{"formula": "bare Ru(0001)", "case": "reaction Hf(NEtMe)4 → C12H31HfN4* + H* (by C-H scission; Hf(NEtMe)4 = tetrakis(ethylmethylamido)hafnium) at a full inhibitor layer of butylphosphonic acid (bound by BuPO3H2 → PC4H10O3* + ½ H2; 5.7 per nm²), less one molecule per cell,, 1.57 nm² cell, gas at 10 Pa", "xc": "transition-state theory on r²SCAN+rVV10", "remark": "not checked against measurements; from a constrained structure, not a true saddle; the reference layer relaxed to a lower form; with estimated vibrations", "log10 of the first-order pre-exponential factor for reaction of the adsorbed species in s⁻¹ at 250 °C": 9.7, "decadic logarithm of the rate coefficient in s⁻¹ for reaction out of the adsorbed state at 250 °C": -20.4}
{"formula": "clean (110) surface of molybdenum", "case": "reaction MoO2Cl2 → MoO2Cl* + Cl* at a full inhibitor layer of butylamine (bound by BuNH2 → C4H10N* + ½ H2; 5.9 per nm²), less one molecule per cell,, 1.54 nm² cell, gas at 10 Pa", "xc": "transition-state theory on r²SCAN+rVV10", "remark": "not checked against measurements; from a constrained structure, not a true saddle; the adsorbed precursor is ionized, so this holds only at about one per cell; the inhibitors move aside, over an unknown barrier; the rate leaves out the wait in a deeper state, so may be far too fast; the top may be a constrained point on the way into the layer; with estimated vibrations", "log10 of the first-order pre-exponential factor for reaction of the adsorbed species in s⁻¹ at 400 °C": 12.2, "decadic logarithm of the rate coefficient in s⁻¹ for reaction out of the adsorbed state at 400 °C": 3.4}
{"formula": "clean (110) surface of tungsten", "case": "reaction Mo(cht)(CO)3 → Mo(cht)(CO)3* (between the inhibitors; Mo(cht)(CO)3 = tricarbonyl(cycloheptatriene)molybdenum) at a full inhibitor layer of bis(dimethylamino)dimethylsilane (bound by SiMe2(NMe2)2 → SiC4H12N* + C2H6N*; 1.3 per nm²), 1.48 nm² cell, gas at 10 Pa", "xc": "transition-state theory on r²SCAN+rVV10", "remark": "not checked against measurements; from a constrained structure, not a true saddle; the inhibitors move aside, over an unknown barrier; the top may be a constrained point on the way into the layer; with estimated vibrations", "log10 of the first-order pre-exponential factor for reaction of the adsorbed species in s⁻¹ at 250 °C": 9.3, "decadic logarithm of the rate coefficient in s⁻¹ for reaction out of the adsorbed state at 250 °C": -2.0}
{"formula": "clean (111) surface of copper", "case": "reaction HfCp(NMe2)3 → Hf(C5H5)(NMe2)2* + NMe2* (HfCp(NMe2)3 = (cyclopentadienyl)tris(dimethylamido)hafnium) at a full inhibitor layer of methanesulfonic acid (bound by MeSO3H → CH3SO3* + ½ H2; 5.4 per nm²), 1.48 nm² cell, gas at 10 Pa", "xc": "transition-state theory on r²SCAN+rVV10", "remark": "not checked against measurements; a lower path may exist; a surface atom is drawn up, over an unknown barrier; an inhibitor lifts off the surface, over an unknown barrier; an unconfirmed saddle; includes a rearrangement of the surface; the inhibitors move aside, over an unknown barrier; the reference layer relaxed to a lower form; with estimated vibrations", "log10 of the first-order pre-exponential factor for reaction of the adsorbed species in s⁻¹ at 250 °C": 9.8, "decadic logarithm of the rate coefficient in s⁻¹ for reaction out of the adsorbed state at 250 °C": -6.7}
{"formula": "NH₂/NH-terminated amorphous Si₃N₄ (4.3 NH₂/nm², 4.3 NH/nm²)", "case": "reaction Mo(CO)6 → MoC6O6(NH2)* (in which the surface's Si-N bond parts, with what it took from the surface in brackets) at a full inhibitor layer of butanoic acid (bound by nPrCOOH + NH2* → C4H7O2* + NH3; 4.3 per nm²), 1.16 nm² cell, gas at 10 Pa", "xc": "transition-state theory on r²SCAN+rVV10", "remark": "not checked against measurements; an unconfirmed saddle; its edge-sharing tetrahedra may be unusually reactive; one patch of a glass that a learned potential made; the slab has a lower form; with estimated vibrations", "log10 of the first-order pre-exponential factor for reaction of the adsorbed species in s⁻¹ at 250 °C": 12.2, "decadic logarithm of the rate coefficient in s⁻¹ for reaction out of the adsorbed state at 250 °C": -9.6}
{"formula": "a-SiO₂ with a surface OH coverage of 4.1 per nm²", "case": "reaction O-[C8H11O2Si]* + HfCp(NMe2)3 → O-Hf(C5H5)(NMe2)2* + [C8H11O2Si]NMe2 (HfCp(NMe2)3 = (cyclopentadienyl)tris(dimethylamido)hafnium) at a full inhibitor layer of trimethoxy(phenyl)silane (bound by SiPh(OMe)3 + H* → SiC8H11O2* + CH4O; 2.1 per nm²), less one molecule per cell,, 1.45 nm² cell, gas at 10 Pa", "xc": "transition-state theory on r²SCAN+rVV10", "remark": "not checked against measurements; an unconfirmed saddle; one patch of a glass that a learned potential made; the reference layer relaxed to a lower form; the slab has a lower form; with estimated vibrations", "log10 of the first-order pre-exponential factor for reaction of the adsorbed species in s⁻¹ at 250 °C": 12.0, "decadic logarithm of the rate coefficient in s⁻¹ for reaction out of the adsorbed state at 250 °C": -5.1}
{"formula": "clean TiN(100)", "case": "reaction [C6H6N]* + MoO2Cl2 → Cl* + [C6H6N]MoO2Cl at a full inhibitor layer of aniline (bound by aniline → C6H6N* + ½ H2; 4.5 per nm²), 1.78 nm² cell, gas at 10 Pa", "xc": "transition-state theory on r²SCAN+rVV10", "remark": "not checked against measurements; from a constrained structure, not a true saddle; its electronic state is in doubt; the top may be a constrained point on the way into the layer; with estimated vibrations", "log10 of the first-order pre-exponential factor for reaction of the adsorbed species in s⁻¹ at 400 °C": 12.2, "decadic logarithm of the rate coefficient in s⁻¹ for reaction out of the adsorbed state at 400 °C": 1.4}